Calculations on the etch reaction LaF3(s) + 2 H(Me2amd)(g) → LaF(Me2amd)2(g) + 2 HF(g) (Me2amd = N,N'-dimethylacetamidinate) of bulk solid LaF3 [P-3c1] with ωB97M-V//r²SCAN+rVV10 (remark: only r2SCAN+rVV10 has a lab check's verdict) yield an overall reaction energy per removed atom of 5.66 eV. With GGA-PBEsol, we obtain for diffusion of the Ag_W-V_W complex in tungsten (path: the lowest for long-range travel) a migration energy barrier of 1.76 eV.